DFT results

Within DFT-r2SCAN, the V_{O}–La_{Zr} center in zircon-type ZrSiO4 (charge +1, atom: Si with 4 O at 1.60 to 1.75 Å, 2.5 Å from the defect) is found to have a ground-state Bader charge of Si of 3.16 e and a Bader charge difference Δq of Si (defective minus pristine crystal) of -0.03 e.
A Si atom (bonded to 2 N and 2 C) of intact adsorbed SiMe2(NMe2)2 on hydroxylated anatase TiO2(001) surface (4.7 terminal OH/nm²) (coverage 0.78 per nm²) was studied in r²SCAN on r²SCAN+rVV10 geometries (remark: the real surface's full reconstruction is left out; at best metastable, as a reacted form is lower), where its ground-state Bader charge of Si equals 2.91 e, its Si Bader charge (core-hole state, incl. hole charge) equals 2.35 e and its ΔN_Bader of the adsorbate (core-hole state minus ground state, overestimates charge transfer) equals 0.12.
A Si atom (in ClH2Si; bonded to 2 H and Cl, and to P of the surface) of reacted SiH2Cl2 (split into ClH2Si (on P) and Cl (on In)) on pristine InP(110) (coverage 0.68 per nm²) was studied in r²SCAN on r²SCAN+rVV10 geometries (remark: other products may be lower), where its ground-state Bader charge of Si equals 2.52 e, its Si Bader charge (core-hole state, incl. hole charge) equals 1.28 e and its ΔN_Bader of the adsorbate (core-hole state minus ground state, overestimates charge transfer) equals 1.10.
A Si atom (in H8NSi3; bonded to 3 H and N; Si-N 1.78 Å) of reacted trisilylamine (split into H8NSi3 (on Ga and O) and H (on Ga)) on bare β-Ga2O3(010) (coverage 0.73 per nm²) was studied in r²SCAN on r²SCAN+rVV10 geometries (remark: the surface is metastable, as it has a lower form; other products may be lower), where its ground-state Bader charge of Si equals 2.71 e, its Si Bader charge (core-hole state, incl. hole charge) equals 2.01 e and its ΔN_Bader of the adsorbate (core-hole state minus ground state, overestimates charge transfer) equals 0.24.
Within r²SCAN on r²SCAN+rVV10 geometries, a Si atom (in C2H8NSi; bonded to 2 H and N, and to O of the surface) of reacted SiH3(NMe2) (split into C2H8NSi (on O) and H (on Si)) on dehydrated a-SiO2 (strained, exposed Si sites, 1.4 free OH nm⁻²) (coverage 0.69 per nm²) (remark: one small patch, and a learned potential made the glass; the surface is metastable, as it has a lower form; other products may be lower) is found to have a ground-state Bader charge of Si of 2.90 e, a Si Bader charge (core-hole state, incl. hole charge) of 2.55 e and a ΔN_Bader of the adsorbate (core-hole state minus ground state, overestimates charge transfer) of 0.23.
Within DFT-r2SCAN, the Si_{B}–C_{N} center in h-BN (at the measured lattice, charge 0, atom: Si with 1 C at 1.64 Å and 2 N at 1.64 Å, part of the defect) is found to have a ground-state Bader charge of Si of 2.83 e.
A surface Si atom (bonded to 2 Si and Ge, and to F of the adsorbate; 3.3 Å below the adsorbate-free surface's top heavy atom) beside reacted ClF3 (split into Cl (on Si) and 3 × F (on Si)) on Cl-terminated Si0.5Ge0.5(100)-(2×1) (one Cl per dimer atom) (coverage 0.82 per nm²) was studied in r²SCAN on r²SCAN+rVV10 geometries (remark: one random arrangement of the alloy; other products may be lower), where its ground-state Bader charge of Si equals 0.96 e and its Si Bader charge (core-hole state, incl. hole charge) equals 0.00 e.